Computed values

SrTiO3 in the perovskite structure with 6 La and 6 Al substituting for Sr and Ti, respectively, per 8 f.u., one quasi-random structure, cell and atomic positions fully optimized by r2SCAN+rVV10 (remark: not checked against measurements) -> energy relative to 0.25 perovskite SrTiO3 + 0.75 perovskite LaAlO3 50.0 meV per formula unit